DFT results

Task: estimate the HSE result for cubic Rb2LiYI6 (No. 225).
Answer: frequency of the lowest Γ-point optical mode (negative values denote imaginary frequencies) -26.24 cm^-1

Q: What does r²SCAN give for Ag2Al (P21/m)?
A: The frequency of the lowest Γ-point optical mode (negative values denote imaginary frequencies) is 57.16 cm^-1.